Calculated properties

Zr2AgNi3In2 in P-4m2, tetragonal, +3% [001] uniaxial strain | r²SCAN | average volume per atom: 16.5 Å3/atom